Computed values

With DFT-r2SCAN, we obtain for Ir substituting for W in scheelite-type BaWO4 in I41/a (1 in 4) a net spin moment of the cell of 1 μB and a largest spin moment on one atom of 0.459 μB.
Calculations on a neutral Hg vacancy defect (Vac_Hg) in HgMnO₃ in R3̄ (40-atom cell) with LDA+U yield a net spin moment of the cell of 1.902 μB and a largest spin moment on one atom of 2.849 μB.
Calculations on a neutral Zn vacancy defect (Vac_Zn) (site 2 of 3) in MgZn₆O₇ in Imm2 (28-atom cell) with r2SCAN+rVV10 yield a net spin moment of the cell of 2 μB and a largest spin moment on one atom of 0.374 μB.
With DFT-PBEsol, we obtain for a neutral Cs vacancy defect (Vac_Cs) in CsB₃H₈ in Cmcm (72-atom cell) a net spin moment of the cell of 0.987 μB and a largest spin moment on one atom of 0.033 μB.